Simulation summary

r²SCAN gives TiCu [R3̄m] a lowest ω_opt(Γ) (< 0 if imaginary) of 111.3 cm-1.